hexagonal iron gallium rhodium oxide (FeGaRh2O6) in P-6m2, hexagonal / r2SCAN+U / density 6.67 g/cm³ / decomposition energy (negative if stable) 38 meV/atom
monoclinic manganese nickel silicide (Mn2Ni3Si3) in P2_1/m, monoclinic / r2SCAN / density 6.37 g/cm³ / decomposition energy (negative if stable) 51 meV/atom / cohesion energy 4.77 eV/atom / DOS at EF 0.29 per eV per atom